compound, space group, case, functional, result
dititanium nitride, I4₁/amd, "(001) surface plane, 6.5 Å film", DFT (LDA), mean nearest-neighbour distance 2.019 Å; vertical distance between the film's topmost and bottommost nuclei 4.580 Å; shortest interatomic distance 1.964 Å
zinc-blende boron phosphide, F4̄3m, "(110) surface plane, 20.8 Å film", DFT-r2SCAN, mean nearest-neighbour distance 1.946 Å; vertical distance between the film's topmost and bottommost nuclei 19.49 Å; shortest interatomic distance 1.889 Å
B27 titanium monosilicide, -, "(001) surface plane, 5.0 Å film", DFT-PBE, mean nearest-neighbour distance 2.475 Å; vertical distance between the film's topmost and bottommost nuclei 4.359 Å; shortest interatomic distance 2.390 Å
RuNiGe₂, P2₁, "(100) surface plane, 4.8 Å film", DFT-PBE, mean nearest-neighbour distance 2.429 Å; vertical distance between the film's topmost and bottommost nuclei 3.250 Å; shortest interatomic distance 2.411 Å
KMnS₂, C2/c, "(001) surface plane, 9.7 Å film", DFT-PBE, mean nearest-neighbour distance 2.447 Å; vertical distance between the film's topmost and bottommost nuclei 9.050 Å; shortest interatomic distance 2.111 Å
Co₃Ge₂, P6̄m2, "(112̄0) surface plane, 3.9 Å film", DFT-PBEsol, mean nearest-neighbour distance 2.379 Å; vertical distance between the film's topmost and bottommost nuclei 2.347 Å; shortest interatomic distance 2.363 Å
wurtzite beryllium telluride, -, "(112̄0) surface plane, 12.0 Å film", DFT-PBE, mean nearest-neighbour distance 2.410 Å; vertical distance between the film's topmost and bottommost nuclei 10.25 Å; shortest interatomic distance 2.362 Å
ordered SnS₁.₅Te₀.₅, Imm2, "(110) surface plane, 5.4 Å film", DFT-PBE, mean nearest-neighbour distance 2.560 Å; vertical distance between the film's topmost and bottommost nuclei 3.407 Å; shortest interatomic distance 2.438 Å
TiTaSi₄, Pmma, "(100) surface plane, 5.3 Å film", DFT (LDA), mean nearest-neighbour distance 2.464 Å; vertical distance between the film's topmost and bottommost nuclei 3.875 Å; shortest interatomic distance 2.335 Å
PbBr2, Cmce, "sheet, 1 layer", rev-vdW-DF2, mean nearest-neighbour distance 3.057 Å; z_max − z_min of the atomic positions 3.419 Å; cell parameter a 4.390 Å
PtCu2Al2, C2/m, "(001) surface, 4.5 Å film", DFT-PBE, mean nearest-neighbour distance 2.507 Å; vertical distance between the film's topmost and bottommost nuclei 3.012 Å; shortest interatomic distance 2.479 Å
Y₂HfSiO₇, Cm, "(010) surface plane, 13.8 Å film", DFT-PBEsol, mean nearest-neighbour distance 1.852 Å; vertical distance between the film's topmost and bottommost nuclei 12.77 Å; shortest interatomic distance 1.623 Å